Calculated properties

When gaseous PCl4 (name: phosphorus tetrachloride) is calculated with ωB97M-V//ωB97X-D3(BJ), the Cl 3p character of the vertically ionized orbital is 57 %, the P 3s character of the vertically ionized orbital is 21 %, the P 3p character of the vertically ionized orbital is 18 % and the RMS radius of the vertically ionized orbital is 2.1 angstrom. We ran ωB97M-V//ωB97X-D3(BJ) on gaseous LaCl3(OMe2) (name: trichloro(dimethyl ether)lanthanum) and found that its Cl 3p character of the vertically ionized orbital is 96 % and its RMS radius of the vertically ionized orbital is 2.8 angstrom. When gaseous InCl3(CO) (name: carbonyltrichloroindium) is calculated with ωB97M-V//ωB97X-D3(BJ), the Cl 3p character of the vertically ionized orbital is 99 % and the RMS radius of the vertically ionized orbital is 1.8 angstrom. When gaseous CuCl(NH3) (name: amminechlorocopper) is calculated with ωB97M-V//ωB97X-D3(BJ), the Cl 3p character of the vertically ionized orbital is 56 %, the Cu 3d character of the vertically ionized orbital is 43 % and the RMS radius of the vertically ionized orbital is 1.5 angstrom. We ran ωB97M-V//ωB97X-D3(BJ) on gaseous HfCl4(NH3) (name: amminetetrachlorohafnium) and found that its Cl 3p character of the vertically ionized orbital is 99 % and its RMS radius of the vertically ionized orbital is 2.2 angstrom. When gaseous AlCl3(CO) (name: carbonyltrichloroaluminium) is calculated with ωB97M-V//ωB97X-D3(BJ), the Cl 3p character of the vertically ionized orbital is 100 % and the RMS radius of the vertically ionized orbital is 2.3 angstrom. We ran ωB97M-V//ωB97X-D3(BJ) on gaseous HfCl(OH)3 (name: chlorotrihydroxohafnium) and found that its Cl 3p character of the vertically ionized orbital is 75 %, its O 2p character of the vertically ionized orbital is 24 % and its RMS radius of the vertically ionized orbital is 1.9 angstrom. When gaseous Sn(SiCl3)Cl3 (name: trichloro(trichlorosilyl)tin) is calculated with ωB97M-V//ωB97X-D3(BJ), the Cl 3p character of the vertically ionized orbital is 69 %, the Si 3p character of the vertically ionized orbital is 9 %, the Sn 5p character of the vertically ionized orbital is 8 %, the Sn 5s character of the vertically ionized orbital is 4 %, the Si 3s character of the vertically ionized orbital is 4 % and the fraction of the vertically ionized orbital outside the occupied free-atom shells is 5 %. We ran ωB97M-V//ωB97X-D3(BJ) on gaseous AlCl(OH)2 (name: chlorodihydroxoaluminium) and found that its Cl 3p character of the vertically ionized orbital is 60 %, its O 2p character of the vertically ionized orbital is 38 % and its RMS radius of the vertically ionized orbital is 2.0 angstrom. When gaseous TaF3Cl2 (name: dichlorotrifluorotantalum) is calculated with ωB97M-V//ωB97X-D3(BJ), the Cl 3p character of the vertically ionized orbital is 85 %, the F 2p character of the vertically ionized orbital is 13 % and the RMS radius of the vertically ionized orbital is 1.5 angstrom. When gaseous IrCl3(OH) (name: trichloro(hydroxo)iridium) is calculated with ωB97M-V//ωB97X-D3(BJ) (remark: spin-contaminated), the Cl 3p character of the vertically ionized orbital is 50 %, the Ir 5d character of the vertically ionized orbital is 39 %, the O 2p character of the vertically ionized orbital is 10 % and the RMS radius of the vertically ionized orbital is 1.7 angstrom. We ran ωB97M-V//ωB97X-D3(BJ) on gaseous AlHFCl (name: chlorofluorohydridoaluminium) and found that its Cl 3p character of the vertically ionized orbital is 70 %, its H 1s character of the vertically ionized orbital is 21 % and its RMS radius of the vertically ionized orbital is 1.8 angstrom.